formula & space group & case & experiment & method & remark & result \\
\hline
Na2AcSbTe4 & P2/m & P substituting for Te (next to 2 Ac, 3 Na and 1 Sb), 1 in 16 & - & HSE06 & - & computed gap between filled and empty levels 0.000 eV \\
CuHgF5 & P-1 & In substituting for Hg, 1 in 4 & - & PBEsol & - & lattice constant a 3.761 Å; lattice constant b 5.294 Å; lattice constant c 5.465 Å; mean distance from the doped site to its 6 nearest neighbours 2.092 Å; change in volume per atom -1.013 % \\
TaIr & P4/mmm & (110) surface, 6.0 Å film & - & r2SCAN+SOC & - & surface energy 3.16 J/m2 \\
Pt2Sc3 & P-3m1 & (10-10) facet, 3.9 Å film & - & PBEsol & - & computed band gap 0.00 eV \\
Ni2PtF8 & C2/m & - & - & MACE-MPA-0 (machine-learned potential) & not the ground state & volume 12.4 Å³/atom \\
I6IrLi2 & P-31m & - & - & vdW-DF2 & - & formation energy -0.98 eV/atom \\
OZn & Pnma & (100) facet, 8.5 Å film & bulk OZn (wurtzite, P63mc): band gap = 3.37 eV & HSE06 & - & computed smallest direct gap 2.844 eV \\
1T-S2Ti & - & Fe replacing Ti, 1 in 9 & - & optB88-vdW & doubtful: the moment doesn't fit the electron count, so bands are partly filled on this k-mesh & net spin moment of the cell 1.803 μB; largest spin moment on one atom 1.803 μB \\
CaRb2S4Zn2 & C2/m & - & - & r²SCAN & - & volume 25.1 Å³/atom \\
GaMg2 & P-62m & (10-10) facet, 20.1 Å film & - & r2SCAN+SOC & - & density of states within about 0.2 eV of the Fermi level 0.289 states/eV per atom \\
Ga3Al3P4As2 & P3m1 & neutral P vacancy (site 1 of 4), 48-atom cell & - & LDA & doubtful & net spin moment of the cell 0.201 μB; largest spin moment on one atom 0.018 μB \\
Br6Cu2Sn & R-3 & 2D form, 1 layer & - & r2SCAN+D3(BJ) & - & cleavage energy 0.25 J/m2 \\